First-principles data

Si: silicon with 1 Ge and 1 Sb added, and 3 Si removed, in charge state −1, structure 3b1fed by PBEsol => energy change from the start -0.79 eV
ZnBeTe2 (space group Pmn21) by r²SCAN+rVV10 => net spin moment 0.00 μB per atom